Relaxed structures from a DFT study of Se on N's site in AlN (P63mc)

They can include metastable forms and reference structures, such as a clean host or a free molecule. Learned potentials proposed many of the starting structures, and made any amorphous part.

A periodic cell (Al80N79Se, net moment 1 μB), relaxed in HSE06:
160
Lattice="-12.4285 0 0 6.2142 -5.3817 9.9579 -1.5536 13.4542 0" pbc="T T T"
Al -12.429 1.785 0.007
Al -9.319 1.784 0.003
Al -6.219 1.804 0.012
Al -3.108 1.803 0.022
Al -7.768 4.486 0.003
Al -4.657 4.49 0.011
Al -6.205 7.17 0.006
Al -7.769 9.87 0.012
Al -1.553 9.87 0.005
Al -12.431 12.554 0.02
Al -9.329 12.556 0.01
Al -3.109 12.553 0.009
N -10.875 4.435 1.816
N -9.278 7.2 1.816
N -0.045 7.202 1.793
N -10.879 -0.909 1.915
N -7.77 -0.899 1.909
N -4.659 -0.889 1.899
N -1.555 -0.904 1.907
N -9.323 1.784 1.903
N -6.217 1.803 1.912
N -3.104 1.798 1.914
N 0.001 1.778 1.902
N -7.776 4.49 1.909
N -4.654 4.491 1.912
N -1.544 4.472 1.878
N -6.204 7.174 1.902
N -3.108 7.178 1.879
N -10.863 9.86 1.881
N -7.764 9.87 1.905
N -4.675 9.875 1.879
N -1.559 9.866 1.887
Al -10.881 6.282 2.032
Al -10.876 0.882 2.493
Al -7.764 0.894 2.488
Al -4.661 0.902 2.49
Al -1.558 0.886 2.491
Al -9.326 3.578 2.477
Al -6.212 3.596 2.495
Al -3.1 3.591 2.497
Al 0 3.573 2.475
Al -7.76 6.288 2.48
Al -4.643 6.289 2.505
Al -1.558 6.273 2.462
Al -9.315 8.974 2.48
Al -6.211 8.972 2.486
Al -3.123 8.978 2.467
Al 0.001 8.977 2.468
Al -1.56 11.644 2.509
Al -10.875 11.65 2.493
Al -7.762 11.668 2.483
Al -4.667 11.66 2.489
N -1.62 6.216 4.329
N -3.182 9.013 4.338
N 0.014 9.068 4.336
N -9.311 -1.789 4.392
N -6.199 -1.767 4.387
N -3.127 -1.783 4.392
N -0.017 -1.811 4.406
N -7.748 0.885 4.389
N -4.662 0.908 4.393
N -1.574 0.87 4.391
N 1.554 0.873 4.394
N -9.297 3.528 4.385
N -0.021 3.505 4.383
N -6.211 3.598 4.397
N -3.107 3.575 4.397
N -7.705 6.289 4.387
N -4.628 6.297 4.4
Se 1.464 6.331 4.359
N -9.274 9.029 4.387
N -6.224 8.974 4.39
Al -7.762 -0.903 4.97
Al -4.658 -0.875 4.982
Al -1.561 -0.919 4.978
Al 1.543 -0.93 4.98
Al -9.3 1.737 4.972
Al -0.025 1.727 4.976
Al -6.208 1.802 4.976
Al -3.11 1.79 4.979
Al -7.767 4.488 4.978
Al -4.646 4.504 4.971
Al -1.55 4.475 4.97
Al -6.152 7.183 4.982
Al -3.067 7.239 5.012
Al -1.596 9.814 5.013
Al -7.736 9.917 4.977
Al -4.682 9.882 4.971
Al 1.559 9.873 4.979
Al 1.549 4.174 5.093
Al -9.053 7.335 5.096
Al -0.462 7.445 5.163
N -6.211 -3.588 6.878
N -3.109 -3.593 6.876
N -0.009 -3.552 6.934
N 3.105 -3.593 6.887
N -7.77 -0.907 6.868
N -4.659 -0.892 6.892
N -1.557 -0.896 6.877
N 1.553 -0.897 6.882
N -6.213 1.792 6.885
N -3.108 1.795 6.889
N -0.001 1.786 6.874
N 3.108 1.786 6.869
N 1.556 4.437 6.934
N -7.776 4.49 6.876
N -4.663 4.49 6.87
N -1.545 4.493 6.876
N -9.282 7.197 6.936
N -6.217 7.176 6.883
N -3.138 7.165 6.932
N -0.014 7.188 6.987
Al -7.774 0.883 7.446
Al -6.213 3.598 7.443
Al -3.106 3.604 7.445
Al -6.22 -1.797 7.454
Al -3.097 -1.804 7.455
Al -0.003 -1.775 7.488
Al 3.101 -1.796 7.467
Al -4.659 0.899 7.472
Al -1.55 0.889 7.456
Al 1.554 0.891 7.466
Al -0.023 3.571 7.498
Al 3.128 3.567 7.497
Al -7.746 6.272 7.504
Al -4.673 6.276 7.486
Al -1.577 6.281 7.513
Al 1.557 6.277 7.463
Al -6.211 8.968 7.473
Al -3.103 8.967 7.482
Al -0.014 8.995 7.518
Al 3.106 8.994 7.506
N -6.227 -1.812 9.343
N -1.536 0.89 9.349
N 4.642 0.883 9.334
N -6.217 3.609 9.333
N -3.103 3.609 9.338
N -4.662 -4.489 9.374
N -1.553 -4.485 9.386
N 1.554 -4.469 9.406
N 4.655 -4.481 9.392
N -3.09 -1.809 9.35
N 0.001 -1.779 9.391
N 3.102 -1.794 9.368
N -4.659 0.896 9.405
N 1.554 0.897 9.362
N -0.01 3.581 9.381
N 3.113 3.583 9.377
N -7.765 6.279 9.386
N -4.672 6.279 9.384
N -1.561 6.276 9.402
N 1.56 6.276 9.366
Al -4.66 -0.952 9.887
Al 4.658 -0.905 9.942
Al -6.263 1.822 9.876
Al -3.06 1.824 9.887
Al -4.66 4.486 9.946
Al 1.55 4.485 9.949
Al 3.103 1.788 9.953
Al 0.004 7.178 9.954

A periodic cell (Al80N79Se, charge +1), relaxed in HSE06:
160
Lattice="-12.4285 0 0 6.2142 -5.3817 9.9579 -1.5536 13.4542 0" pbc="T T T"
Al -12.431 1.786 0.008
Al -6.219 1.798 0.015
Al -3.11 1.804 0.021
Al -4.663 4.483 0.004
Al -6.208 7.17 0.003
Al -3.116 7.17 0.003
Al -7.768 9.874 0.014
Al -4.663 9.868 0.003
Al -1.555 9.874 0.013
Al -12.426 12.56 0.012
Al -9.325 12.559 0.014
Al -6.213 12.563 0.006
Al -3.114 12.558 0.004
N -10.875 4.427 1.805
N -9.273 7.206 1.806
N -0.05 7.206 1.805
N -10.873 -0.901 1.906
N -7.769 -0.902 1.91
N -4.658 -0.889 1.904
N -1.561 -0.897 1.901
N -9.319 1.782 1.898
N -6.218 1.796 1.911
N -3.109 1.802 1.914
N -0.002 1.783 1.904
N -7.776 4.489 1.904
N -4.662 4.483 1.905
N -1.547 4.49 1.904
N -6.21 7.176 1.898
N -3.114 7.177 1.898
N -10.876 9.857 1.902
N -7.763 9.874 1.907
N -4.663 9.871 1.902
N -1.559 9.873 1.905
Al -10.876 6.279 1.956
Al -10.874 0.89 2.488
Al -7.765 0.891 2.491
Al -4.661 0.903 2.496
Al -1.562 0.894 2.488
Al -9.325 3.575 2.473
Al -6.218 3.589 2.495
Al -3.106 3.592 2.497
Al 0.002 3.576 2.475
Al -7.764 6.286 2.475
Al -4.662 6.277 2.482
Al -1.56 6.288 2.475
Al -9.314 8.974 2.478
Al -6.212 8.97 2.485
Al -3.112 8.972 2.486
Al -0.011 8.974 2.479
Al -10.876 11.655 2.493
Al -7.761 11.669 2.489
Al -4.665 11.663 2.493
Al -1.559 11.668 2.485
Se 1.551 6.277 4.297
N -9.323 -1.798 4.392
N -6.196 -1.769 4.39
N -3.116 -1.794 4.395
N -0.014 -1.766 4.384
N -7.749 0.876 4.392
N -4.659 0.907 4.399
N -1.58 0.883 4.389
N 1.554 0.887 4.392
N -9.295 3.52 4.384
N -0.029 3.522 4.385
N -6.219 3.586 4.397
N -3.105 3.592 4.398
N -7.707 6.287 4.386
N -4.662 6.271 4.379
N -1.617 6.289 4.386
N -9.282 9.029 4.389
N -6.21 8.97 4.391
N -3.113 8.975 4.392
N -0.043 9.03 4.39
Al -7.764 -0.91 4.973
Al -4.654 -0.878 4.987
Al -1.569 -0.898 4.975
Al 1.552 -0.904 4.98
Al -9.295 1.736 4.976
Al -0.03 1.736 4.974
Al -6.211 1.792 4.984
Al -3.113 1.799 4.984
Al -7.77 4.483 4.981
Al -4.663 4.484 4.972
Al -1.554 4.486 4.982
Al -6.167 7.178 4.981
Al -3.157 7.181 4.981
Al -7.732 9.918 4.976
Al -4.664 9.871 4.979
Al -1.59 9.923 4.981
Al 1.552 9.871 4.989
Al 1.552 4.145 5.104
Al -9.036 7.346 5.106
Al -0.288 7.348 5.108
N -6.211 -3.589 6.875
N -3.108 -3.594 6.875
N -0.005 -3.582 6.882
N 3.105 -3.592 6.889
N -7.772 -0.905 6.869
N -4.659 -0.891 6.898
N -1.553 -0.901 6.87
N 1.551 -0.901 6.88
N -6.214 1.793 6.896
N -3.109 1.796 6.896
N 0 1.789 6.873
N 3.105 1.789 6.874
N 1.552 4.442 6.936
N -7.779 4.491 6.879
N -4.662 4.495 6.869
N -1.545 4.493 6.88
N -9.289 7.198 6.938
N -6.212 7.176 6.882
N -3.111 7.177 6.882
N -0.036 7.2 6.939
Al -6.214 3.602 7.449
Al -3.109 3.604 7.45
Al -6.223 -1.797 7.455
Al -3.097 -1.803 7.453
Al -0.003 -1.789 7.476
Al 3.104 -1.792 7.472
Al -7.777 0.884 7.453
Al -4.661 0.9 7.482
Al -1.548 0.886 7.454
Al 1.552 0.891 7.469
Al -0.023 3.569 7.505
Al 3.127 3.569 7.505
Al -7.746 6.271 7.509
Al -4.661 6.281 7.478
Al -1.578 6.272 7.51
Al 1.551 6.279 7.461
Al -6.213 8.97 7.473
Al -3.109 8.971 7.475
Al -0.006 9.001 7.513
Al 3.109 8.998 7.51
N -6.235 -1.81 9.345
N -3.088 -1.812 9.344
N -1.533 0.886 9.343
N 4.637 0.887 9.343
N -6.219 3.616 9.341
N -3.104 3.617 9.342
N -4.663 -4.485 9.371
N -1.549 -4.489 9.373
N 1.553 -4.473 9.395
N 4.653 -4.478 9.392
N -0.001 -1.794 9.374
N 3.104 -1.792 9.372
N -4.662 0.898 9.432
N 1.552 0.895 9.368
N -0.009 3.584 9.388
N 3.112 3.585 9.388
N -7.766 6.282 9.391
N -4.661 6.283 9.375
N -1.557 6.281 9.392
N 1.55 6.279 9.36
Al -4.661 -0.966 9.879
Al -6.274 1.83 9.879
Al -3.049 1.83 9.879
Al -3.102 -3.599 9.956
Al -1.553 -0.9 9.954
Al 4.656 -0.899 9.954
Al -4.662 4.49 9.954
